We ran scalar-relativistic ωB97M-V on a pair of neutral Ca and Bi atoms in vacuum (energies in the center-of-mass system, classical scattering by the repulsive branch of the lowest state identified) (remark: not checked against measurements) and found that its momentum-transfer cross section (at 100 eV) is 5.22 Å², its momentum-transfer cross section (at 300 eV) is 3.12 Å², its momentum-transfer cross section (at 1000 eV) is 1.64 Å² and its momentum-transfer cross section (at 3000 eV) is 0.849 Å².
When a pair of neutral F and Ba atoms in vacuum (energies in the center-of-mass system, classical scattering by the repulsive branch of the lowest state identified) is calculated with scalar-relativistic CCSD(T) (remark: not checked against measurements; a point of its curve is missing), the momentum-transfer cross section (at 1000 eV) is 1.01 Å² and the momentum-transfer cross section (at 3000 eV) is 0.466 Å².
We ran scalar-relativistic MP2 on a pair of neutral Mg and Br atoms in vacuum (energies in the center-of-mass system, classical scattering by the repulsive branch of the lowest state identified) (remark: not checked against measurements) and found that its momentum-transfer cross section (at 100 eV) is 3.35 Å².
We ran scalar-relativistic r²SCAN on a pair of neutral Ti and Kr atoms in vacuum (energies in the center-of-mass system, classical scattering by the repulsive branch of the lowest state identified) (remark: not checked against measurements) and found that its momentum-transfer cross section (at 100 eV) is 4.22 Å², its momentum-transfer cross section (at 300 eV) is 2.49 Å², its momentum-transfer cross section (at 1000 eV) is 1.24 Å² and its momentum-transfer cross section (at 3000 eV) is 0.606 Å².
We ran scalar-relativistic CCSD(T) on a pair of neutral Tc and La atoms in vacuum (energies in the center-of-mass system, classical scattering by the repulsive branch of the lowest state identified) (remark: not checked against measurements; less sure, as one determinant describes the pair poorly) and found that its momentum-transfer cross section (at 1000 eV) is 1.97 Å² and its momentum-transfer cross section (at 3000 eV) is 1.07 Å².
When an isolated pair of neutral Cs and Tl atoms (lowest electronic state found, classical scattering by the repulsive part of the potential, by centre-of-mass energy) is calculated with scalar-relativistic LDA (remark: not checked against measurements), the momentum-transfer cross section (at 100 eV) is 6.26 Å², the momentum-transfer cross section (at 300 eV) is 4.04 Å², the momentum-transfer cross section (at 1000 eV) is 2.35 Å² and the momentum-transfer cross section (at 3000 eV) is 1.31 Å².
We ran scalar-relativistic MP2 on an isolated pair of neutral Co and Zn atoms (lowest electronic state found, classical scattering by the repulsive part of the potential, by centre-of-mass energy) (remark: not checked against measurements; less sure, as one determinant describes the pair poorly) and found that its momentum-transfer cross section (at 100 eV) is 3.46 Å² and its momentum-transfer cross section (at 300 eV) is 2.15 Å².
When a pair of neutral O and Cd atoms in vacuum (energies in the center-of-mass system, classical scattering by the repulsive branch of the lowest state identified) is calculated with scalar-relativistic r²SCAN (remark: not checked against measurements), the momentum-transfer cross section (at 100 eV) is 2.86 Å², the momentum-transfer cross section (at 300 eV) is 1.69 Å², the momentum-transfer cross section (at 1000 eV) is 0.856 Å² and the momentum-transfer cross section (at 3000 eV) is 0.391 Å².
We ran scalar-relativistic CCSD(T) on a pair of neutral Li and Zn atoms in vacuum (energies in the center-of-mass system, classical scattering by the repulsive branch of the lowest state identified) (remark: not checked against measurements) and found that its momentum-transfer cross section (at 100 eV) is 1.58 Å², its momentum-transfer cross section (at 300 eV) is 0.793 Å², its momentum-transfer cross section (at 1000 eV) is 0.315 Å² and its momentum-transfer cross section (at 3000 eV) is 0.122 Å².
When a pair of neutral Sr and Sn atoms in vacuum (energies in the center-of-mass system, classical scattering by the repulsive branch of the lowest state identified) is calculated with scalar-relativistic MP2 (remark: not checked against measurements), the momentum-transfer cross section (at 100 eV) is 5.40 Å², the momentum-transfer cross section (at 300 eV) is 3.31 Å², the momentum-transfer cross section (at 1000 eV) is 1.83 Å² and the momentum-transfer cross section (at 3000 eV) is 0.967 Å².
We ran scalar-relativistic MP2 on a pair of neutral N and Se atoms in vacuum (energies in the center-of-mass system, classical scattering by the repulsive branch of the lowest state identified) (remark: not checked against measurements) and found that its momentum-transfer cross section (at 100 eV) is 2.45 Å².
When a pair of neutral O and Sb atoms in vacuum (energies in the center-of-mass system, classical scattering by the repulsive branch of the lowest state identified) is calculated with scalar-relativistic CCSD(T) (remark: not checked against measurements), the momentum-transfer cross section (at 100 eV) is 3.14 Å², the momentum-transfer cross section (at 300 eV) is 1.85 Å², the momentum-transfer cross section (at 1000 eV) is 0.905 Å² and the momentum-transfer cross section (at 3000 eV) is 0.411 Å².
When an isolated pair of neutral Ga and I atoms (lowest electronic state found, classical scattering by the repulsive part of the potential, by centre-of-mass energy) is calculated with scalar-relativistic Hartree-Fock (remark: not checked against measurements), the momentum-transfer cross section (at 100 eV) is 4.74 Å², the momentum-transfer cross section (at 300 eV) is 2.98 Å², the momentum-transfer cross section (at 1000 eV) is 1.66 Å² and the momentum-transfer cross section (at 3000 eV) is 0.868 Å².
We ran scalar-relativistic r²SCAN on an isolated pair of neutral P and Ti atoms (lowest electronic state found, classical scattering by the repulsive part of the potential, by centre-of-mass energy) (remark: not checked against measurements) and found that its momentum-transfer cross section (at 100 eV) is 3.16 Å², its momentum-transfer cross section (at 300 eV) is 1.88 Å², its momentum-transfer cross section (at 1000 eV) is 0.849 Å² and its momentum-transfer cross section (at 3000 eV) is 0.375 Å².
We ran scalar-relativistic ωB97M-V on a pair of neutral H and Ca atoms in vacuum (energies in the center-of-mass system, classical scattering by the repulsive branch of the lowest state identified) (remark: not checked against measurements) and found that its momentum-transfer cross section (at 100 eV) is 0.833 Å², its momentum-transfer cross section (at 300 eV) is 0.352 Å², its momentum-transfer cross section (at 1000 eV) is 0.102 Å² and its momentum-transfer cross section (at 3000 eV) is 0.0267 Å².
When an isolated pair of neutral Ru and Te atoms (lowest electronic state found, classical scattering by the repulsive part of the potential, by centre-of-mass energy) is calculated with scalar-relativistic r²SCAN (remark: not checked against measurements), the momentum-transfer cross section (at 100 eV) is 5.38 Å², the momentum-transfer cross section (at 300 eV) is 3.49 Å², the momentum-transfer cross section (at 1000 eV) is 1.94 Å² and the momentum-transfer cross section (at 3000 eV) is 1.06 Å².
We ran scalar-relativistic r²SCAN on a pair of neutral Y and Xe atoms in vacuum (energies in the center-of-mass system, classical scattering by the repulsive branch of the lowest state identified) (remark: not checked against measurements) and found that its momentum-transfer cross section (at 100 eV) is 6.08 Å², its momentum-transfer cross section (at 300 eV) is 3.64 Å², its momentum-transfer cross section (at 1000 eV) is 1.92 Å² and its momentum-transfer cross section (at 3000 eV) is 1.02 Å².
When a pair of neutral V and Zr atoms in vacuum (energies in the center-of-mass system, classical scattering by the repulsive branch of the lowest state identified) is calculated with scalar-relativistic r²SCAN (remark: not checked against measurements), the momentum-transfer cross section (at 100 eV) is 3.72 Å², the momentum-transfer cross section (at 300 eV) is 2.39 Å², the momentum-transfer cross section (at 1000 eV) is 1.32 Å² and the momentum-transfer cross section (at 3000 eV) is 0.660 Å².
We ran scalar-relativistic PBE0 on an isolated pair of neutral Be and N atoms (lowest electronic state found, classical scattering by the repulsive part of the potential, by centre-of-mass energy) (remark: not checked against measurements) and found that its momentum-transfer cross section (at 100 eV) is 0.987 Å², its momentum-transfer cross section (at 300 eV) is 0.417 Å², its momentum-transfer cross section (at 1000 eV) is 0.145 Å² and its momentum-transfer cross section (at 3000 eV) is 0.0431 Å².
We ran scalar-relativistic MP2 on an isolated pair of neutral Co and Sr atoms (lowest electronic state found, classical scattering by the repulsive part of the potential, by centre-of-mass energy) (remark: not checked against measurements; less sure, as one determinant describes the pair poorly; far from CCSD(T), as second order isn't enough) and found that its momentum-transfer cross section (at 100 eV) is 3.60 Å², its momentum-transfer cross section (at 300 eV) is 2.34 Å², its momentum-transfer cross section (at 1000 eV) is 1.34 Å² and its momentum-transfer cross section (at 3000 eV) is 0.691 Å².
When a system of two uncharged H atoms in free space (energies in the center-of-mass system, classical scattering by the repulsive branch of the lowest state identified) is calculated with scalar-relativistic r²SCAN (remark: not checked against measurements), the momentum-transfer cross section (at 100 eV) is 0.0536 Å².
When a pair of neutral S and Rb atoms in vacuum (energies in the center-of-mass system, classical scattering by the repulsive branch of the lowest state identified) is calculated with scalar-relativistic ωB97M-V (remark: not checked against measurements), the momentum-transfer cross section (at 100 eV) is 4.07 Å², the momentum-transfer cross section (at 300 eV) is 2.38 Å², the momentum-transfer cross section (at 1000 eV) is 1.13 Å² and the momentum-transfer cross section (at 3000 eV) is 0.534 Å².
When a pair of neutral Cu and Ga atoms in vacuum (energies in the center-of-mass system, classical scattering by the repulsive branch of the lowest state identified) is calculated with scalar-relativistic ωB97M-V (remark: not checked against measurements), the momentum-transfer cross section (at 100 eV) is 3.59 Å², the momentum-transfer cross section (at 300 eV) is 2.28 Å², the momentum-transfer cross section (at 1000 eV) is 1.22 Å² and the momentum-transfer cross section (at 3000 eV) is 0.616 Å².
We ran scalar-relativistic r²SCAN on a pair of neutral O and Co atoms in vacuum (energies in the center-of-mass system, classical scattering by the repulsive branch of the lowest state identified) (remark: not checked against measurements) and found that its momentum-transfer cross section (at 100 eV) is 1.97 Å², its momentum-transfer cross section (at 300 eV) is 1.16 Å², its momentum-transfer cross section (at 1000 eV) is 0.588 Å² and its momentum-transfer cross section (at 3000 eV) is 0.258 Å².
When a pair of neutral Pd and Hf atoms in vacuum (energies in the center-of-mass system, classical scattering by the repulsive branch of the lowest state identified) is calculated with scalar-relativistic PBE0 (remark: not checked against measurements), the momentum-transfer cross section (at 100 eV) is 4.82 Å², the momentum-transfer cross section (at 300 eV) is 3.23 Å², the momentum-transfer cross section (at 1000 eV) is 1.93 Å² and the momentum-transfer cross section (at 3000 eV) is 1.09 Å².
When a pair of neutral Al and Br atoms in vacuum (energies in the center-of-mass system, classical scattering by the repulsive branch of the lowest state identified) is calculated with scalar-relativistic Hartree-Fock (remark: not checked against measurements), the momentum-transfer cross section (at 100 eV) is 3.56 Å², the momentum-transfer cross section (at 300 eV) is 1.98 Å², the momentum-transfer cross section (at 1000 eV) is 0.981 Å² and the momentum-transfer cross section (at 3000 eV) is 0.447 Å².
We ran scalar-relativistic r²SCAN on an isolated pair of neutral Se and Pb atoms (lowest electronic state found, classical scattering by the repulsive part of the potential, by centre-of-mass energy) (remark: not checked against measurements) and found that its momentum-transfer cross section (at 100 eV) is 5.15 Å², its momentum-transfer cross section (at 300 eV) is 3.34 Å², its momentum-transfer cross section (at 1000 eV) is 1.92 Å² and its momentum-transfer cross section (at 3000 eV) is 1.05 Å².
When a pair of neutral Mg and La atoms in vacuum (energies in the center-of-mass system, classical scattering by the repulsive branch of the lowest state identified) is calculated with scalar-relativistic PBE0 (remark: not checked against measurements), the momentum-transfer cross section (at 100 eV) is 4.32 Å², the momentum-transfer cross section (at 300 eV) is 2.35 Å², the momentum-transfer cross section (at 1000 eV) is 1.17 Å² and the momentum-transfer cross section (at 3000 eV) is 0.555 Å².
We ran scalar-relativistic ωB97M-V on a pair of neutral Be and K atoms in vacuum (energies in the center-of-mass system, classical scattering by the repulsive branch of the lowest state identified) (remark: not checked against measurements) and found that its momentum-transfer cross section (at 100 eV) is 2.00 Å², its momentum-transfer cross section (at 300 eV) is 0.920 Å², its momentum-transfer cross section (at 1000 eV) is 0.349 Å² and its momentum-transfer cross section (at 3000 eV) is 0.123 Å².
When a pair of neutral Hf and W atoms in vacuum (energies in the center-of-mass system, classical scattering by the repulsive branch of the lowest state identified) is calculated with scalar-relativistic PBE0 (remark: not checked against measurements), the momentum-transfer cross section (at 100 eV) is 4.93 Å², the momentum-transfer cross section (at 300 eV) is 3.39 Å², the momentum-transfer cross section (at 1000 eV) is 2.08 Å² and the momentum-transfer cross section (at 3000 eV) is 1.24 Å².
When a pair of neutral He and Ar atoms in vacuum (energies in the center-of-mass system, classical scattering by the repulsive branch of the lowest state identified) is calculated with scalar-relativistic Hartree-Fock (remark: the same calculation in r2SCAN missed its lab check on noble gases' repulsion below 80 eV), the momentum-transfer cross section (at 100 eV) is 1.29 Å², the momentum-transfer cross section (at 300 eV) is 0.569 Å², the momentum-transfer cross section (at 1000 eV) is 0.191 Å² and the momentum-transfer cross section (at 3000 eV) is 0.0553 Å².
When a pair of neutral Si and Y atoms in vacuum (energies in the center-of-mass system, classical scattering by the repulsive branch of the lowest state identified) is calculated with scalar-relativistic LDA (remark: not checked against measurements), the momentum-transfer cross section (at 100 eV) is 3.88 Å², the momentum-transfer cross section (at 300 eV) is 2.25 Å², the momentum-transfer cross section (at 1000 eV) is 1.07 Å² and the momentum-transfer cross section (at 3000 eV) is 0.503 Å².